DFT results

r²SCAN on r²SCAN+rVV10 geometries predicts that a surface O atom (bonded to 3 Al, and to Zr of the adsorbate; 1.8 Å below the adsorbate-free surface's top heavy atom) beside intact adsorbed ZrCl4 on amorphous Al₂O₃ surface at a coverage of 7.2 OH per nm² (θ = 0.90 nm⁻²) (remark: one small patch, and a learned potential made the glass; the surface is metastable, as it has a lower form; a bond of the surface opens) has a Bader charge of O (ground state) of -1.60 e and a Bader charge of O (with the core hole, counting its charge) of -0.94 e.
r²SCAN+rVV10 predicts that tetragonal (P42/nmc) Hf₀.₅Zr₀.₅O₂ co-doped with Y on 3.12% and Gd on 3.12% of the cation sites, with compensating vacancies on 1.56% of the O sites (cell and ions relaxed to zero stress, single Hf₁₅Zr₁₅YGdO₆₃ SQS cell) has an effective coordination number of Y of 7.6, a mean bond length of Y of 2.308 Å, an effective coordination number of Hf of 6.6, a mean bond length of Hf of 2.137 Å, an effective coordination number of Zr of 6.9 and a mean bond length of Zr of 2.162 Å.
r2SCAN predicts that H at an interstitial site in amorphous In-Zn oxide (In:Zn = 2:1 at. ratio) (charge state +1, H forms a hydroxyl on an O with two Zn neighbours (2.02, 2.13 Å) and one In (2.24 Å), nearest other O 1.8 Å from H) (remark: a learned potential made the glass; this method's wavenumbers just missed their lab check) has a harmonic O-H stretch wavenumber of 3384 cm-1, a O-H bond length of 0.982 Å and a Bader charge of H of 0.59 e.
optB88-vdW//rev-vdW-DF2 gives the reaction MoCp(CO)2(NO)* → MoCp(CO)(NO)* + CO* on Mo(110) precovered with 11.4 O per nm² (1.75 nm² cell) (remark: the same calculation in rev-vdW-DF2 missed its lab check on clean surfaces' barriers; the layer rearranges into a higher form than its reference, and a lower one may exist; the layer has a lower arrangement that the search missed; the barrier may be too high, as the path starts above the reactants' lowest state) an activation barrier from the adsorbed reactant of 1.21 eV and a reverse activation barrier from the separately adsorbed products of 1.76 eV.
optB88-vdW//rev-vdW-DF2 predicts that ZnF* → Zn* + F* on Ir(111) (remark: the same calculation in rev-vdW-DF2 missed its lab check) has an activation barrier from the adsorbed reactant of 0.79 eV.
HSE06 predicts that tungsten at an interstitial site (Wᵢ) in Si-I (charge +1, spin 1/2, about C3v symmetry, nucleus: Si with 4 Si at 2.36 to 2.47 Å and 1 W at 2.73 Å, 2.73 Å from the atom with the most spin, mean of 3 alike) (remark: sensitive to the k-mesh; the isotropic part lacks core polarization) has a principal ²⁹Si hyperfine value (smallest in size) of 0.17 MHz, a principal ²⁹Si hyperfine value (middle in size) of -0.55 MHz and a principal ²⁹Si hyperfine value (largest in size) of -31.1 MHz.
PBEsol on r²SCAN geometries gives the Ru vacancy at the top of the slip by [001] on (110) in RuAl in Pm-3m (remark: not checked against measurements; the reference site may not be converged; the straight path's top, though a path that relaxes sideways is lower) a segregation energy (on the site nearest the fault plane, negative if bound) of -0.731 eV.
HSE06 gives an N vacancy near the interface of Si3N4 on Si(001) (2.1 Å into the amorphous Si3N4 from interface 1, at a site bonded to 3 Si) (remark: one site in one model; shallow levels aren't counted) a stable charge with the Fermi level at the VBM of Si of 1 e and a stable charge with the Fermi level at the CBM of Si of 0.00 e.
RPBE on r²SCAN+rVV10 geometries gives Bi adatom on free-standing 1H-MoS₂ monolayer with a Mo monovacancy (remark: not checked against measurements; assumes that the spin changes freely; leaving the opening costs more) a barrier to pass through the sheet from its deepest site of 1.63 eV.
transition-state theory on rev-vdW-DF2//r²SCAN+rVV10 gives the reaction O-H* + Hf(OiPr)4 → O-Hf(OiPr)3* + iPrOH (Hf(OiPr)4 = tetraisopropoxohafnium) at a full inhibitor layer of bis(dimethylamino)dimethylsilane (bound by SiMe2(NMe2)2 + H* → SiC4H12N* + C2H7N; 2.1 per nm²) on amorphous SiO2 with 4.1 OH per nm² (1.45 nm² cell, gas at 10 Pa) (remark: not checked against measurements; an unconfirmed saddle; one patch of a glass that a learned potential made; the separated products may be too high; the slab has a lower form; with estimated vibrations) a log10 of the net rate per site in s⁻¹, ignoring competing reactions (150 °C) of -6.3, a log10 of the net rate per site in s⁻¹, ignoring competing reactions (250 °C) of -6.0 and a log10 of the net rate per site in s⁻¹, ignoring competing reactions (350 °C) of -5.8.
optB88-vdW//rev-vdW-DF2 predicts that the surface reaction TiCpCl3(ads) + AlCl₃(ads) → TiCpCl2(ads) + AlCl₄(ads) on Al-terminated Al₃Ti(110) (remark: the same calculation in rev-vdW-DF2 missed its lab check; a lower path, on which other bonds change too, may exist) has an activation barrier from the separately adsorbed reactants of 0.53 eV.
rev-vdW-DF2 predicts that Fe/1H-TaS₂ monolayer with one upper-face S monovacancy (one Fe atom, no substrate) (landing site for approach from below) (remark: the same calculation in r2SCAN+rVV10 missed its lab check) has a height above the sheet's mid-plane of -1.86 Å.